DFT results

Compound, Space group, Functional, Remark, Average electron effective mass [m_e]
Ga₂Ge₂TeS, "P2/m, monoclinic", DFT-LDA, doubtful: the gap is so narrow that the bands may be inverted, 0.07
Pb2Zn3S3Se2, R3m, DFT-LDA, -, 0.70
HfAuGa, "F4̄3m, cubic", r2SCAN meta-GGA, -, 0.42
W₂SeSTe₂, "P1, triclinic", r2SCAN+D3(BJ), doubtful, 0.66
Zn₃Pb₃Se₅Te, "P3m1, trigonal", r2SCAN+SOC, -, 0.61
LiTiNO, "Pmmn, orthorhombic", SCAN+rVV10, doubtful: the cell isn't fully relaxed, 0.88
Cs₂InScS₄, "P3̄m1, trigonal", DFT (PBEsol), -, 0.77
Sc₂O₂Se, "P3̄m1, trigonal", DFT (PBEsol), -, 0.74
BaZrV2O8, P-3m1, r2SCAN meta-GGA, -, 1.14
MgCdZnO₃, "P2₁/m, monoclinic", MVS, -, 0.25
Rb₂SnHg₂Te₄, "C2/m, monoclinic", HSEsol, -, 0.29
KTlS₃, "Cmc2₁, orthorhombic", r2SCAN+D4+SOC, -, 0.33
MgHgCd₂Te₄, "Cm, monoclinic", r2SCAN meta-GGA, -, 0.09
CsVBr6, C2/m, r2SCAN meta-GGA, doubtful, 2.00
Ag₂MgGeS₂Se₂, "Fmm2, orthorhombic", MVS, -, 0.24
Mg₂Nb₂O₇, "C2/m, monoclinic", DFT (PBEsol), -, 1.88
Ca₂In₂O₅, "I4̄2m, tetragonal", DFT-LDA, -, 0.30
K3RbAu2P2, Pm, HSE06 hybrid DFT, -, 0.33
Hf₄ZrS₅Se₅, "P3m1, trigonal", HSE06+D3(BJ), -, 0.64
Cu2ZnGeTeSe3, P1, HSE06 hybrid DFT, -, 0.11
MgPb₂ZnSe₄, "P4̄2m, tetragonal", DFT (PBEsol), -, 0.28
Li2Zn2AsP, Cm, vdW-DF-cx, -, 0.10
NaLaOsH₆, "F4̄3m, cubic", DFT-LDA, -, 0.78
Sn₂Ge₂STeSe₂, "Pm, monoclinic", rVV10, doubtful, 0.28